Calculated properties

[r²SCAN] HfV2H4 (space group I41/a): magnetic moment = 0.00 μ_B/atom